Formula	Symmetry	Functional	Total energy per atom referenced to the zinc-blende (B3) structure [meV per atom]
wurtzite ZnSe	P63mc	r2SCAN+D3(BJ)	4.72